{"compound": "In-site Sn complexed with added H near the boundary between amorphous Al2O3 and the (001) face of bixbyite In2O3", "system": "in bixbyite In2O3, 3.7 Å from interface 1", "method": "r2SCAN", "remark": "one site in one model; not checked against measurements", "binding energy (positive if bound) relative to interstitial H 7.3 Å into the bixbyite In2O3 (Fermi level at the VBM of bixbyite In2O3) [eV]": -0.52, "binding energy (positive if bound) relative to interstitial H 7.3 Å into the bixbyite In2O3 (Fermi level at mid-gap of bixbyite In2O3) [eV]": -0.52, "binding energy (positive if bound) relative to interstitial H 7.3 Å into the bixbyite In2O3 (Fermi level at the CBM of bixbyite In2O3) [eV]": -0.52}